Computed values

the (100) PtRhTiZn surface (I4̄m2, tetragonal) (6.0 Å slab) was studied in HISS (remark: doubtful: it includes the strain energy of another functional's geometry), where its E_surf equals 2.5 J m⁻². the (010) ordered AlAs₀.₅Sb₀.₅ surface (Pmc2₁, orthorhombic) (14.4 Å slab) was studied in PET-MAD-S 1.6 (machine-learned potential), where its E_surf equals 0.6 J m⁻². Within PBEsol, the (100) surface of U2Pt2In (P42/mnm) (11.1 Å film) (remark: doubtful: the cells may differ in a second way, such as a distortion that only some of them made, so their differences needn't come from the stated change) is found to have an E_surf of 1.8 J m⁻². the (010) NiYb surface (Pnma, orthorhombic) (11.7 Å slab) was studied in r2SCAN, where its E_surf equals 1.2 J m⁻².